Calculated properties

an isolated pair of neutral Cu and Ag atoms, lowest electronic state found, relative to the separate atoms
functional: scalar-relativistic LDA
remark: not checked against measurements
interaction energy (0.3 Å apart): 8546.3 eV
interaction energy (0.35 Å apart): 5736.1 eV
interaction energy (0.4 Å apart): 3980.8 eV
interaction energy (0.45 Å apart): 2866.2 eV
interaction energy (0.5 Å apart): 2074.0 eV
interaction energy (0.6 Å apart): 1080.7 eV

an isolated pair of neutral Xe and Os atoms, lowest electronic state found, relative to the separate atoms
functional: scalar-relativistic CCSD(T)
remark: not checked against measurements
interaction energy (1.1 Å apart): 216.6 eV

pair of neutral Te and Xe atoms in vacuum, pair energy minus the sum of the isolated-atom energies, lowest state found
functional: scalar-relativistic ωB97M-V
remark: not checked against measurements
interaction energy (2.4 Å apart): 1.837 eV
interaction energy (2.6 Å apart): 1.006 eV
interaction energy (2.8 Å apart): 0.747 eV
interaction energy (3 Å apart): 0.503 eV
interaction energy (3.25 Å apart): 0.179 eV
interaction energy (3.5 Å apart): 0.037 eV

an isolated pair of neutral Na and As atoms, lowest electronic state found, relative to the separate atoms
functional: scalar-relativistic ωB97M-V
remark: not checked against measurements
interaction energy (1.1 Å apart): 38.07 eV
interaction energy (1.2 Å apart): 25.62 eV
interaction energy (1.3 Å apart): 17.73 eV
interaction energy (1.4 Å apart): 12.52 eV
interaction energy (1.5 Å apart): 8.962 eV
interaction energy (1.6 Å apart): 6.477 eV

pair of neutral S and Ga atoms in vacuum, pair energy minus the sum of the isolated-atom energies, lowest state found
functional: scalar-relativistic CCSD(T)
remark: not checked against measurements
interaction energy (0.5 Å apart): 972.6 eV
interaction energy (0.6 Å apart): 540.3 eV
interaction energy (0.7 Å apart): 301.9 eV
interaction energy (0.8 Å apart): 178.0 eV
interaction energy (0.9 Å apart): 110.6 eV
interaction energy (1 Å apart): 70.96 eV

an isolated pair of neutral Si and Ni atoms, lowest electronic state found, relative to the separate atoms
functional: scalar-relativistic Hartree-Fock
remark: not checked against measurements
interaction energy (0.5 Å apart): 771.6 eV
interaction energy (0.6 Å apart): 446.2 eV
interaction energy (0.7 Å apart): 265.7 eV
interaction energy (0.8 Å apart): 154.5 eV
interaction energy (0.9 Å apart): 91.31 eV
interaction energy (1 Å apart): 55.81 eV

pair of neutral P and Ru atoms in vacuum, pair energy minus the sum of the isolated-atom energies, lowest state found
functional: scalar-relativistic CCSD(T)
remark: not checked against measurements
interaction energy (0.5 Å apart): 1225.5 eV
interaction energy (0.6 Å apart): 702.7 eV
interaction energy (0.7 Å apart): 428.0 eV
interaction energy (0.8 Å apart): 267.4 eV
interaction energy (0.9 Å apart): 166.0 eV
interaction energy (1 Å apart): 100.9 eV

an isolated pair of neutral F and Y atoms, lowest electronic state found, relative to the separate atoms
functional: scalar-relativistic CCSD(T)
remark: not checked against measurements
interaction energy (0.45 Å apart): 981.1 eV
interaction energy (0.5 Å apart): 733.5 eV
interaction energy (0.6 Å apart): 423.2 eV
interaction energy (0.7 Å apart): 242.7 eV
interaction energy (0.8 Å apart): 139.3 eV
interaction energy (0.9 Å apart): 81.25 eV